Calculated properties

Cr adatom on a free-standing GaSe monolayer containing a single top-layer Se vacancy (adsorption from the upper side, relaxed) was studied in r2SCAN+rVV10, where its net Bader charge of Cr equals 0.67 e, its site-projected moment of Cr (Hirshfeld scheme) equals 4.03 Bohr magnetons, its total spin magnetic moment equals 4 Bohr magnetons, its minimum Cr–Ga distance equals 2.50 Å and its minimum Cr–Se distance equals 2.69 Å. Within r2SCAN+rVV10, one Cr atom on free-standing monolayer h-BN with a four-atom hole (one N and its three neighbours) whose 6 rim atoms each carry one H (where it lands) is found to have a net Bader charge of Cr of 0.11 e, a site-projected moment of Cr (Hirshfeld scheme) of 5.59 Bohr magnetons, a total spin magnetic moment of 6 Bohr magnetons and a minimum Cr–B distance of 2.75 Å. Within r2SCAN, cleavage fracture on a (111) plane decorated with Cr_Cu substitutional defects in Cu (Fm-3m, No. 225) (Γ_Cr = 4.52 nm⁻² (1 per 4 primitive 2D cells), cell charge q = 0, cleavage between atomic planes spaced by 2.06 Å, pre-cleavage state with Cr in the host) is found to have a Cr Bader charge of 0.73 e, a minimum Cr-Cu distance of 2.527 Å, a μ(Cr) of 3.21 Bohr magnetons and an out-of-plane expansion at the sheet of 0.10 Å.